Crystal; Space group; System; Functional; Remark; Result
zinc-blende InP; F-43m; Sb migration by the interstitial mechanism, path: the lowest for long-range travel, charge +3; DFT-r2SCAN; "a rival form or path lies close; this method missed its lab check"; "migration volume (positive if pressure raises the barrier) -2.5 Å³; strain derivative of the migration barrier for biaxial strain in the (001) plane (tensile positive), minimum over orientations -10 meV/%; strain derivative of the migration barrier for biaxial strain in the (001) plane (tensile positive), maximum over orientations 48 meV/%; min. dE_m/dε over orientations (uniaxial stress ∥ [110], tensile ε > 0) -44 meV/%; highest change in migration barrier per unit tensile strain over all orientations, uniaxial stress along [110] 54 meV/%"
bixbyite Y2O3; -; diffusion of interstitial platinum, path: the lowest for long-range travel, charge +2; DFT-r2SCAN; "a rival form or path lies close; not checked against measurements"; "migration volume (positive if pressure raises the barrier) -3.5 Å³; strain derivative of the migration barrier for biaxial strain in the (001) plane (tensile positive), minimum over orientations -127 meV/%; strain derivative of the migration barrier for biaxial strain in the (001) plane (tensile positive), maximum over orientations 165 meV/%; min. dE_m/dε over orientations (uniaxial stress ∥ [110], tensile ε > 0) -133 meV/%; highest change in migration barrier per unit tensile strain over all orientations, uniaxial stress along [110] 125 meV/%"
rhombohedral LaAlO3; -; diffusion of interstitial calcium, path: the lowest for long-range travel along one line, charge +2; DFT-r2SCAN; "rough, as the host's stress is far from linear; a rival form or path lies close; an unconfirmed saddle; not checked against measurements"; "migration volume (positive if pressure raises the barrier) 3.4 Å³; strain derivative of the migration barrier for biaxial strain in the (001) plane (tensile positive) -260 meV/%; min. dE_m/dε over orientations (uniaxial stress ∥ [100], tensile ε > 0) -279 meV/%; highest change in migration barrier per unit tensile strain over all orientations, uniaxial stress along [100] 83 meV/%"
wurtzite BeO; -; migration of the Zn_Be–V_Be pair, path: the lowest for long-range travel within one plane, charge -2; DFT-PBEsol; "a rival form or path lies close; not checked against measurements"; "migration volume (positive if pressure raises the barrier) -0.4 Å³; strain derivative of the migration barrier for biaxial strain in the (001) plane (tensile positive) 5 meV/%; min. dE_m/dε over orientations (uniaxial stress ∥ [100], tensile ε > 0) -38 meV/%; highest change in migration barrier per unit tensile strain over all orientations, uniaxial stress along [100] 66 meV/%"
CuAu-I ordered InGaAs2; -; diffusion of interstitial sulfur, an ordered alloy, path: the lowest for long-range travel within one plane, charge 0; DFT-HSE06; "a rival form or path lies close; not checked against measurements"; "migration volume (positive if pressure raises the barrier) 2.7 Å³; strain derivative of the migration barrier for biaxial strain in the (001) plane (tensile positive) -69 meV/%; lower limit over orientations of the change in hopping barrier per unit tensile strain, uniaxially stressed along [100] of the tetragonal cell -80 meV/%; largest (most positive) strain coefficient of the migration barrier over all orientations, uniaxial tension along tetragonal [100] 12 meV/%"
wurtzite GaN; P63mc; diffusion of interstitial molybdenum, path: the lowest for long-range travel within one plane, charge +2; DFT-r2SCAN; "a rival form or path lies close; not checked against measurements"; migration volume (positive if pressure raises the barrier) 4.8 Å³
rutile GeO2; -; diffusion of interstitial calcium, path: the lowest for long-range travel along one line, charge +2; DFT-r2SCAN; "a rival form or path lies close; not checked against measurements"; "migration volume (positive if pressure raises the barrier) 2.1 Å³; strain derivative of the migration barrier for biaxial strain in the (001) plane (tensile positive) -280 meV/%; min. dE_m/dε over orientations (uniaxial stress ∥ [100], tensile ε > 0) -127 meV/%; highest change in migration barrier per unit tensile strain over all orientations, uniaxial stress along [100] -21 meV/%"
alpha-Al2O3; -; diffusion of interstitial tantalum, path: the lowest for long-range travel along one line, charge +2; DFT-r2SCAN; "a rival form or path lies close; not checked against measurements"; migration volume (positive if pressure raises the barrier) 1.7 Å³
anatase (TiO2); -; diffusion of interstitial argon, path: the lowest for long-range travel, charge 0; DFT-HSE06; "a rival form or path lies close; not checked against measurements"; "migration volume (positive if pressure raises the barrier) 6.4 Å³; strain derivative of the migration barrier for biaxial strain in the (001) plane (tensile positive) 35 meV/%; min. dE_m/dε over orientations (uniaxial stress ∥ [100], tensile ε > 0) -130 meV/%; highest change in migration barrier per unit tensile strain over all orientations, uniaxial stress along [100] 157 meV/%"
theta-TaN; -; migration of the Sn_Ta–V_Ta pair, path: the lowest for long-range travel; DFT-PBEsol; "a rival form or path lies close; not checked against measurements"; "migration volume (positive if pressure raises the barrier) 2.6 Å³; strain derivative of the migration barrier for biaxial strain in the (001) plane (tensile positive) -133 meV/%; min. dE_m/dε over orientations (uniaxial stress ∥ [100], tensile ε > 0) -119 meV/%; highest change in migration barrier per unit tensile strain over all orientations, uniaxial stress along [100] 73 meV/%"
sinoite (Si2N2O); -; diffusion of interstitial arsenic, path: the lowest for long-range travel along one line, charge +1; DFT-r2SCAN; "a change of spin could lower the barrier; a rival form or path lies close; not checked against measurements"; "migration volume (positive if pressure raises the barrier) -0.3 Å³; strain derivative of the migration barrier for biaxial strain in the (001) plane (tensile positive) -47 meV/%; strain derivative of the migration barrier for uniaxial stress along [100] (tensile strain positive) -42 meV/%"
cubic Sc2O3; -; migration of the Sn_Sc–V_Sc pair, path: the lowest for long-range travel, charge -2; DFT-r2SCAN; "a rival form or path lies close; not checked against measurements"; "migration volume (positive if pressure raises the barrier) 2.2 Å³; strain derivative of the migration barrier for biaxial strain in the (001) plane (tensile positive), minimum over orientations -212 meV/%; strain derivative of the migration barrier for biaxial strain in the (001) plane (tensile positive), maximum over orientations 99 meV/%; min. dE_m/dε over orientations (uniaxial stress ∥ [110], tensile ε > 0) -165 meV/%; highest change in migration barrier per unit tensile strain over all orientations, uniaxial stress along [110] 65 meV/%"